First-principles data

r2SCAN predicts that amorphous Al37Zr35La28 oxide (remark: a learned potential made the glass) has a static dielectric constant of 19.2. r2SCAN+rVV10 gives melt-quenched amorphous SiAlBON (26.3 at.% Si, 8.8 at.% Al, 4.8 at.% B, 34.9 at.% O and 25.3 at.% N) (remark: a learned potential made the glass) a density of 2.616 g/cm³, a Young's modulus of 131 GPa, a mean coordination of the cations of 3.90, a mean bond length of 1.691 Å and a formation energy of -2.08 eV/atom. r2SCAN+rVV10 gives melt-quenched amorphous hafnium zirconium yttrium oxide (Zr/(Hf+Zr+Y) = 0.31, Y/(Hf+Zr+Y) = 0.17) (remark: a learned potential made the glass) a density of 7.608 g/cm³, a Young's modulus of 133 GPa, a mean coordination of the cations of 6.52, a mean bond length of 2.154 Å and a formation energy of -3.74 eV/atom. r2SCAN with HSE06's shift gives amorphous As34Sb27Se39 (remark: a learned potential made the glass) a refractive index at 1550 nm of 3.785. r2SCAN with HSE06's shift gives melt-quenched amorphous Te-As-Ge-Si (19 at.% As, 17 at.% Ge and 10 at.% Si, balance Te) (remark: a learned potential made the glass; this method failed a lab check: Tauc gap, between like materials) a calculated Tauc gap of 0.677 eV. r2SCAN+rVV10 predicts that melt-quenched amorphous Se-As-In (37 at.% As and 15 at.% In, balance Se) (remark: a learned potential made the glass) has a density of 4.924 g/cm³, a Young's modulus of 23.8 GPa, a mean coordination of 3.00, a mean bond length of 2.562 Å and a formation energy of -0.197 eV/atom. r2SCAN predicts that melt-quenched amorphous indium silicon tin zinc oxide (Si/(In+Si+Sn+Zn) = 0.26, Sn/(In+Si+Sn+Zn) = 0.2, Zn/(In+Si+Sn+Zn) = 0.17) (remark: a learned potential made the glass) has a static dielectric constant of 11.9. r2SCAN predicts that amorphous Zr61Sc29Y10 oxide (remark: a learned potential made the glass) has a static dielectric constant of 21.1. r2SCAN+rVV10 gives melt-quenched amorphous Se-Ge-As (40 at.% Ge and 17 at.% As, balance Se) (remark: a learned potential made the glass) a density of 4.698 g/cm³, a Young's modulus of 29.0 GPa, a mean coordination of 2.97, a mean bond length of 2.455 Å and a formation energy of -0.0858 eV/atom. r2SCAN gives melt-quenched amorphous yttrium zirconium magnesium oxide (Y0.82Zr0.11Mg0.07O1.52) (remark: a learned potential made the glass) a static dielectric constant of 19.2. r2SCAN+rVV10 predicts that amorphous B62Ba33Zr5 oxide (remark: a learned potential made the glass) has a mean bond length of 2.218 Å and a formation energy of -2.89 eV/atom. r2SCAN with HSE06's shift gives melt-quenched amorphous SiAlON (28.6 at.% Si, 12.3 at.% Al, 26 at.% O and 33.1 at.% N) (remark: a learned potential made the glass) a calculated Tauc gap of 4.90 eV and a refractive index at 633 nm of 1.848. r2SCAN predicts that amorphous La40Zr40Hf20 oxynitride with 7% N (remark: a learned potential made the glass) has a static dielectric constant of 22.7. r2SCAN with HSE06's shift gives amorphous Ge50As12Te38 (remark: a learned potential made the glass) a refractive index at 1550 nm of 4.660. r2SCAN predicts that melt-quenched amorphous ITZO (Zn:In:Sn = 49:38:13) (remark: a learned potential made the glass) has a static dielectric constant of 14.6. r2SCAN with HSE06's shift gives melt-quenched amorphous Ge-Te-Sb-S (27 at.% Te, 25 at.% Sb and 15 at.% S, balance Ge) (remark: a learned potential made the glass) a refractive index at 1550 nm of 4.786. r2SCAN+rVV10 gives melt-quenched amorphous tin gallium indium zirconium oxide (Ga/(Sn+Ga+In+Zr) = 0.23, In/(Sn+Ga+In+Zr) = 0.19, Zr/(Sn+Ga+In+Zr) = 0.18) (remark: a learned potential made the glass) a density of 6.051 g/cm³, a Young's modulus of 126 GPa, a mean coordination of the cations of 5.62, a mean bond length of 2.063 Å and a formation energy of -2.17 eV/atom. r2SCAN gives amorphous H50Si23C14N13 at 1.844 g/cm³ (remark: a learned potential made the glass) a static dielectric constant of 5.18. r2SCAN with HSE06's shift gives melt-quenched amorphous silicon yttrium oxide (Y/(Si+Y) = 0.38) (remark: a learned potential made the glass) a calculated Tauc gap of 6.44 eV and a refractive index at 633 nm of 1.689. r2SCAN with HSE06's shift predicts that melt-quenched amorphous Ge-Te-S-Se (26 at.% Te, 24 at.% S and 20 at.% Se, balance Ge) (remark: a learned potential made the glass; this method failed a lab check: Tauc gap, between like materials) has a calculated Tauc gap of 1.10 eV. r2SCAN+rVV10 predicts that melt-quenched amorphous GeSe (atomic ratio Ge:Se = 50:50) (remark: a learned potential made the glass) has a density of 4.778 g/cm³, a Young's modulus of 30.4 GPa, a mean coordination of 3.01, a mean bond length of 2.483 Å and a formation energy of -0.117 eV/atom. r2SCAN gives melt-quenched amorphous SiSe (atomic ratio Si:Se = 40:60) (remark: a learned potential made the glass) a static dielectric constant of 6.63. r2SCAN with HSE06's shift predicts that melt-quenched amorphous hafnium zirconium tantalum silicon oxide (Zr/(Hf+Zr+Ta+Si) = 0.29, Ta/(Hf+Zr+Ta+Si) = 0.07, Si/(Hf+Zr+Ta+Si) = 0.05) (remark: a learned potential made the glass) has a calculated Tauc gap of 5.17 eV and a refractive index at 633 nm of 2.096. r2SCAN gives melt-quenched amorphous silicon magnesium yttrium oxide (Mg/(Si+Mg+Y) = 0.29, Y/(Si+Mg+Y) = 0.13) (remark: a learned potential made the glass) a static dielectric constant of 7.23. r2SCAN with HSE06's shift gives melt-quenched amorphous zirconium strontium oxide (Sr/(Zr+Sr) = 0.39) (remark: a learned potential made the glass) a calculated Tauc gap of 5.29 eV and a refractive index at 633 nm of 1.990. r2SCAN predicts that melt-quenched amorphous As-Te-Ge (41 at.% Te and 18 at.% Ge, balance As) (remark: a learned potential made the glass) has a static dielectric constant of 24.7. r2SCAN gives melt-quenched amorphous Se-As-Te (31 at.% As and 5 at.% Te, balance Se) (remark: a learned potential made the glass) a static dielectric constant of 11.6. r2SCAN+rVV10 gives melt-quenched amorphous indium zinc zirconium germanium oxide (Zn/(In+Zn+Zr+Ge) = 0.25, Zr/(In+Zn+Zr+Ge) = 0.13, Ge/(In+Zn+Zr+Ge) = 0.1) (remark: a learned potential made the glass) a density of 6.220 g/cm³, a Young's modulus of 106 GPa, a mean coordination of the cations of 5.30, a mean bond length of 2.092 Å and a formation energy of -2.02 eV/atom. r2SCAN with HSE06's shift gives melt-quenched amorphous indium hafnium tin oxide (Hf/(In+Hf+Sn) = 0.23, Sn/(In+Hf+Sn) = 0.22) (remark: a learned potential made the glass) a refractive index at 633 nm of 2.077. r2SCAN+rVV10 predicts that melt-quenched amorphous aluminum zirconium tantalum oxide (Zr/(Al+Zr+Ta) = 0.39, Ta/(Al+Zr+Ta) = 0.05) (remark: a learned potential made the glass) has a density of 4.607 g/cm³, a Young's modulus of 144 GPa, a mean coordination of the cations of 5.39, a mean bond length of 1.973 Å and a formation energy of -3.38 eV/atom. r2SCAN+rVV10 gives melt-quenched amorphous SiBON (27.1 at.% Si, 10.5 at.% B, 47.4 at.% O and 15 at.% N) (remark: a learned potential made the glass) a density of 2.188 g/cm³, a Young's modulus of 73.3 GPa, a mean coordination of the cations of 3.66, a mean bond length of 1.596 Å and a formation energy of -2.33 eV/atom. r2SCAN with HSE06's shift gives melt-quenched amorphous Te-Ga (11 at.% Ga, balance Te) (remark: a learned potential made the glass) a refractive index at 1550 nm of 4.746.